Calculated properties

* dangling bond on a silicon atom with two Si and one O nearest neighbors, in the vicinity of the Al2O3/Si(001) interface, 0.6 Å into the Si from interface 2, the lower (001) face of Si against Al2O3, total charge 0, reaction: Si-H + HF → Si-F + H2: r2SCAN+rVV10 (remark: one path at one site in one model; r2SCAN's zero-point terms may not suit the hybrids; not checked against measurements) energy of the transition state relative to the neutral passivated site alone and HF in the gas 0.33 eV